Q: What does DD-PBE0 on HSE06 geometries give for Fe incorporated on the Si sublattice in 3C-CSi in F-43m (3C polytype, charge +2, spin 1, about Td symmetry, nucleus: Fe with 4 C at 1.91 Å, part of the defect and with the most spin) (remark: transition-metal guests' couplings missed their lab check; may be spin-contaminated; the orbital term is left out, and may be large)?
A: The ⁵⁷Fe isotropic HFC constant is -8.35 MHz and the iron-57 axial hyperfine constant (A∥ − A_iso)/2 is 0.00 MHz.

Q: What does r2SCAN on HSE06 geometries give for Li incorporated on the Ga sublattice adjacent to Fe incorporated on the Ga sublattice in GaN (charge 0, spin 5/2, about C1 symmetry, nucleus: Fe with 4 N at 1.85 to 1.95 Å, part of the defect and with the most spin) (remark: transition-metal guests' couplings missed their lab check; the ground state is unsure; may be spin-contaminated; the orbital term is left out, and may be large)?
A: The ⁵⁷Fe isotropic HFC constant is -8.56 MHz and the iron-57 axial hyperfine constant (A∥ − A_iso)/2 is -1.43 MHz.